First-principles data

compound; symmetry; case; functional; remark; result
MgPb₂S₂Se (112̄0); No. 156; 4.1 Å film; PBEsol; -; E_surf 0.26 J/m^2
Ca₅Ir₃O₁₂; No. 189; -; optB86b-vdW; -; DOS within ~0.4 eV of EF 0.541 states/eV per atom
NbMo₆ (101̄0); No. 148; 10.2 Å film; r2SCAN+SOC; -; E_vac − EF 4.27 eV
zinc-blende CdS; F-43m; Pt substituting for Cd, 1 in 16; LDA; -; "total spin moment per cell 2.003 Bohr magnetons; max. atomic spin moment ms 0.837 Bohr magnetons"
RbMgAuTe2; Cmme; -; HSE06; -; harmonic mean of the directional hole effective masses 0.616 m_0
MoW2O8; Amm2; V substituting for W (7-fold site), 1 in 6; r2SCAN+D3(BJ); -; energy of substitution -0.71 eV
YAlC (110); No. 63; 6.5 Å film; r²SCAN; -; "average nearest-neighbor distance 2.078 angstrom; geometric slab thickness excluding atomic radii 5.435 angstrom; smallest interatomic separation 1.941 angstrom"
La₂PtPd₂ (001); No. 71; 4.0 Å film; PBEsol; -; DOS within ~0.2 eV of EF 0.974 states/eV per atom
ordered Ba₀.₇₅Sr₀.₂₅Mg; No. 123; neutral vacancy on the magnesium sublattice (V_Mg) (14-fold site), 32-atom cell, from the pure elements; WC; doubtful: it includes the strain energy of another functional's geometry; defect formation enthalpy ΔHf 1.23 eV
Hf₂MnCo₃; No. 194; -; PBEsol; not the ground state; "DOS within ~0.4 eV of EF 1.187 states/eV per atom; degree of spin polarisation around EF 1.30 %; max. atomic spin moment ms 0.563 Bohr magnetons"
CaYRhPd; No. 216; -; OFR2; -; DOS within ~0.4 eV of EF 0.451 states/eV per atom
Pt₃Cu₇ (010); No. 12; 5.6 Å film; PET-OMat-S (machine-learned potential); -; E_surf 1.74 J/m^2
GeSi₄C₂; No. 8; neutral vacancy on the silicon sublattice (V_Si) (site 6 of 8), 42-atom cell, from the pure elements; r²SCAN; doubtful; defect formation enthalpy ΔHf -1.08 eV
H2CoO2; P-3m1; sheet, 3 layers; LDA; -; E_vac − EF 2.01 eV
ordered LiBa₀.₅Sr₀.₅Sb (112̄0); No. 164; 9.7 Å film; LDA; -; electron affinity (EA) 2.65 eV
MgZrTa₂O₈; No. 3; fluorine on the oxygen site (F_O) (site 2 of 4), 1 in 16; N12; -; "total spin moment per cell 1 Bohr magnetons; max. atomic spin moment ms 0.402 Bohr magnetons"